Calculated properties

1. thorium disilicide in I4₁/amd: r²SCAN mean Bader basin volume (Th) 22.5 Å³, mean Bader basin volume (Si) 19.5 Å³
2. Ag13In2 in P-1: r²SCAN volume 17.9 Å³/atom